DFT results

Within ωB97X-D3(BJ), Cu(acac)2 + OH → Cu(CH3C(O)CHC(CH2)O)(acac) + H2O in the gas phase (acac: acetylacetonate) is found to have a molar reaction entropy ΔrS at T = 298 K and p = 1 bar of 11.0 J/(mol K).

Within ωB97X-D3(BJ), the gas-phase ligand exchange TaHI4 + SiH4 → TaH2I3 + SiH3I is found to have a molar reaction entropy ΔrS at T = 298 K and p = 1 bar of 24.9 J/(mol K) and a zero-point energy correction to the reaction enthalpy of 1.9 kJ mol⁻¹.

Within ωB97X-D3(BJ), the gas-phase reaction Si(OCH3)3(CH2CH2CH3) + cyclo[NHSiH2NHSiH2] → Si(OCH3)2(CH2CH2CH3)(NHSiH2NHSiH2OCH3) (second reactant: a molecular model of a silazane ring of two Si; surface modeled: silicon nitride) (remark: a structure keeps a stray imaginary mode) is found to have a molar reaction entropy ΔrS at T = 298 K and p = 1 bar of -168.6 J/(mol K) and a zero-point energy correction to the reaction enthalpy of 6.3 kJ mol⁻¹.

Within ωB97X-D3(BJ), the gas-phase ligand exchange Rh(EtCp)(cod) + AlH3 → RhH(cod) + AlH2(EtCp) (cod: 1,5-cyclooctadiene) is found to have a molar reaction entropy ΔrS at T = 298 K and p = 1 bar of 54.5 J/(mol K) and a zero-point energy correction to the reaction enthalpy of 4.3 kJ mol⁻¹.

the gas-phase protolysis SiH(N(CH3)2)3 + N2H4 → Si(N(CH3)2)3(NHNH2) + H2 was studied in ωB97X-D3(BJ), where its molar reaction entropy ΔrS at T = 298 K and p = 1 bar equals -49.3 J/(mol K) and its zero-point energy correction to the reaction enthalpy equals -18.6 kJ mol⁻¹.

the gas-phase addition Mo((CH3)3CN)2Cl2 + Si2H6 → Mo(SiH3NC(CH3)3)((CH3)3CN)(SiH3)Cl2 was studied in ωB97X-D3(BJ), where its molar reaction entropy ΔrS at T = 298 K and p = 1 bar equals -185.4 J/(mol K) and its zero-point energy correction to the reaction enthalpy equals 12.3 kJ mol⁻¹.

Within PBE0-D3(BJ), the gas-phase reaction TiBr(OMe)3 → Ti(OMe)3 + Br is found to have a ΔS of reaction at T = 298 K and p = 1 bar of 152 J/(mol K).

Within ωB97X-D3(BJ), the gas-phase ligand exchange MoO2F2 + SiCl4 → MoO2ClF + SiCl3F is found to have a molar reaction entropy ΔrS at T = 298 K and p = 1 bar of 17.4 J/(mol K) and a zero-point energy correction to the reaction enthalpy of 0.9 kJ mol⁻¹.

Within ωB97X-D3(BJ), the gas-phase protolysis Ti(NH2)2Br2 + NH3 → Ti(NH2)3Br + HBr is found to have a molar reaction entropy ΔrS at T = 298 K and p = 1 bar of -8.4 J/(mol K) and a zero-point energy correction to the reaction enthalpy of -10.3 kJ mol⁻¹.

Within ωB97X-D3(BJ), the gas-phase reaction Hf(CH3O)(MeCp)2(CH3) + Si(NH2)4 → Hf(CH3O)(MeCp)(CH3)(NH2) + Si(NH2)3(cyclo[C(CH3)CHCHCHCH]) (second reactant: a molecular model of an amino group; surface modeled: silicon nitride) is found to have a molar reaction entropy ΔrS at T = 298 K and p = 1 bar of 61.1 J/(mol K) and a zero-point energy correction to the reaction enthalpy of -11.3 kJ mol⁻¹.

Within ωB97X-D3(BJ), the gas-phase reaction SiH2I2 + CH3C(O)OH → SiH2IOC(CH3)(O) + HI is found to have a molar reaction entropy ΔrS at T = 298 K and p = 1 bar of -17.9 J/(mol K) and a zero-point energy correction to the reaction enthalpy of -12.4 kJ mol⁻¹.

the gas-phase reaction VCl4 + HI → VCl3I + HCl was studied in ωB97X-D3(BJ), where its molar reaction entropy ΔrS at T = 298 K and p = 1 bar equals 9.0 J/(mol K) and its zero-point energy correction to the reaction enthalpy equals 2.0 kJ mol⁻¹.

Within ωB97X-D3(BJ), the gas-phase silylation VCl4 + SiH2Cl2 → V(SiHCl2)Cl3 + HCl is found to have a molar reaction entropy ΔrS at T = 298 K and p = 1 bar of -1.3 J/(mol K) and a zero-point energy correction to the reaction enthalpy of -6.3 kJ mol⁻¹.

Within ωB97X-D3(BJ), the gas-phase oxidative-addition pathway from Mo(C6H6)(CO)2 + H2O to MoH(C6H6)(OH)(CO)2 (remark: the path may end in a higher isomer of the product) is found to have a molar reaction entropy ΔrS at T = 298 K and p = 1 bar of -144.1 J/(mol K) and a zero-point energy correction to the reaction enthalpy of 1.1 kJ mol⁻¹.

Within ωB97X-D3(BJ), the ligand redistribution TaH2Cl3(g) + AlH3(g) → TaH3Cl2(g) + AlH2Cl(g) is found to have a molar reaction entropy ΔrS at T = 298 K and p = 1 bar of 21.5 J/(mol K) and a zero-point energy correction to the reaction enthalpy of 1.7 kJ mol⁻¹.

the gas-phase reaction Ru(C2H5)Cp(CO)2 + Si(CH3)(OSiH3)3 → Ru(CH3)Cp(CO)2 + Si(OSiH3)3(CH2CH3) (second reactant: a molecular model of a methyl; surface modeled: a low-k organosilicate) was studied in ωB97X-D3(BJ), where its molar reaction entropy ΔrS at T = 298 K and p = 1 bar equals 11.2 J/(mol K) and its zero-point energy correction to the reaction enthalpy equals -0.3 kJ mol⁻¹.